Computed values

crystal & space group & system & method & remark & reduction of the lattice thermal conductivity at 300 K [%] & added thermal resistivity at 300 K [m K/kW] \\
\hline
cubic boron arsenide & F-43m & titanium in an interstitial position, q = +1, S = 3/2, without phonon–carrier scattering, n_def = 1×10²⁰ cm⁻³ & PBEsol (partly with r2SCAN force constants) + T-matrix and Boltzmann transport & the same calculation in r2SCAN missed its lab check on dopants that give free carriers; leaves out scattering by the defect's spin or reorientation & 89 & 6.8 \\
monoclinic hafnium oxide & P2₁/c & chromium at the hafnium position, 1 × 10^20 defects per cm^3, each with charge -1 and 3 unpaired electrons, no scattering by free carriers, mean over crystal directions & HSE06 (partly with r2SCAN force constants) + T-matrix and Boltzmann transport & the same calculation in r2SCAN missed its lab check on dopants that give free carriers; the defect's scattering is probably a little low; leaves out scattering by the defect's spin or reorientation; the host's anharmonic force constants fit less well than usual & 9.0 & 7.6 \\
aluminum antimonide & - & silicon at the aluminum position, charge state -1, off-site Si (interstitial–vacancy-like), free-carrier scattering neglected, defect concentration 1×10²⁰ cm⁻³ & r2SCAN + T-matrix and Boltzmann transport & this method missed its lab check on dopants that give free carriers; the defect's scattering is probably a little low & 76 & 51 \\